DFT results

| Crystal | Symmetry | Functional | Volume [Å^3/atom] |
|---|---|---|---|
| Gd2MoO6 | #15 | DFT-r2SCAN | 13.2 |